- cubic copper (Cu) (Fm-3m), Ag-Cl pair (Ag on Cu's site and Cl on Cu's site), 108-site supercell: r2SCAN meta-GGA (remark: not checked against measurements; only an order of magnitude, with no vibrational entropy) equilibrium log₁₀[c<sub>pair</sub>/(c<sub>1</sub> c<sub>2</sub>)] in dilute solution at 100 °C (c<sub>1</sub> and c<sub>2</sub> for unpaired atoms, all concentrations per host atom) 2.7, equilibrium log₁₀[c<sub>pair</sub>/(c<sub>1</sub> c<sub>2</sub>)] in dilute solution at 400 °C (c<sub>1</sub> and c<sub>2</sub> for unpaired atoms, all concentrations per host atom) 2.1